Simulation summary

[HSE06 on r²SCAN geometries] a-In–Ga–Zn–O with cation ratio In:Ga:Zn = 1:2:1, O atom (bonded to 1 In, 1 Ga and 1 Zn; 3.19 Å from the defect) at an O vacancy holding one H (charge -1; as H on metal; the missing O was bonded to 2 In and 1 Ga; nearest metals Ga at 1.6 Å, In at 1.9 Å, In at 2.3 Å, In at 3.2 Å and Zn at 3.3 Å) (remark: such values missed their lab check; a learned potential made the glass; metals trap two of the electrons, and in HSE06 such forms are almost never as stable as charge +1; the sign means little, as η is near 1): quadrupole coupling C_Q of ¹⁷O = -4.79 MHz